tetragonal Pt3Cd7 [I4/mmm, no. 139], neutral Pt monovacancy by r2SCAN → M_tot(with vacancy) − M_tot(pristine) 0.00 μ_B
orthorhombic TlAgCd2S4 [P222_1, no. 17], neutral Ag monovacancy by r2SCAN+rVV10 → M_tot(with vacancy) − M_tot(pristine) 0.00 μ_B
tetragonal ordered AlSb0.375As0.625 [P-42m, no. 111], neutral Al monovacancy by r2SCAN+rVV10 → M_tot(with vacancy) − M_tot(pristine) 0.00 μ_B
monoclinic RbTh2(AsO4)3 [C2/c, no. 15], neutral O monovacancy by r2SCAN → M_tot(with vacancy) − M_tot(pristine) 0.00 μ_B
tetragonal BaLa2ZnSe5 [I4/mcm, no. 140], neutral Se monovacancy by r2SCAN+rVV10 (remark: unsure) → M_tot(with vacancy) − M_tot(pristine) 0.00 μ_B
hexagonal ThPt3Al2 [P6/mmm, no. 191], neutral Pt monovacancy by r2SCAN → M_tot(with vacancy) − M_tot(pristine) 0.00 μ_B
Ti6ON2 [P-31m], neutral N vacancy by r2SCAN → M_tot(with vacancy) − M_tot(pristine) 0.00 μ_B
triclinic NiTi9O15 [P-1, no. 2], neutral O monovacancy by r2SCAN → M_tot(with vacancy) − M_tot(pristine) 0.93 μ_B